{"formula": "HfMo4", "sg": "R-3m, no. 166", "xc": "HSE", "remark": "without LO-TO splitting", "highest optical phonon frequency at Γ [cm⁻¹]": 244}
{"formula": "Sc2SbBi", "sg": "P63/mmc", "case": "+1.5% biaxial strain in the (0001) plane, other dimensions held", "xc": "SevenNet-l3i5 (machine-learned potential)", "remark": "without LO-TO splitting", "highest optical phonon frequency at Γ [cm⁻¹]": 191}
{"formula": "distrontium stannate", "sg": "Cmce, no. 64", "case": "under 2.5 GPa pressure", "xc": "r²SCAN", "remark": "without LO-TO splitting", "highest optical phonon frequency at Γ [cm⁻¹]": 792}
{"formula": "BrCl3PdTl2", "sg": "Amm2, no. 38", "xc": "GGA-PBEsol", "remark": "without LO-TO splitting", "highest optical phonon frequency at Γ [cm⁻¹]": 328}